| Formula | Symmetry | Theory | Net moment [μB/atom] |
|---|---|---|---|
| orthorhombic CuCdPtO4 | Imma | r²SCAN | 0.00 |
| Yb2NpO6 | P42/mnm | r²SCAN+U | 0.11 |
| trigonal Ra3YbNb2O9 | P-3m1 | r²SCAN | 0.00 |
| monoclinic InCrCl6 | C2 | r²SCAN+U+rVV10 | 0.00 |